Simulation summary

With HSE, we obtain for a platinum-on-germanium substitution (PtGe) in ordered GeSe0.75S0.25 [P-1] (ordered alloy, 2i site coordinated by 1 S and 2 Se, mean distance 2.53 Å) a shortest Pt–S bond length, q = +1 of 2.48 Å, an off-center displacement of Pt (charge state +1) of 0.92 Å, a shortest Pt–S bond length, q = 0 of 2.39 Å, an off-center displacement of Pt (charge state 0) of 1.37 Å, a shortest Pt–Se bond length, q = -2 of 2.46 Å and an off-center displacement of Pt (charge state -2) of 0.97 Å.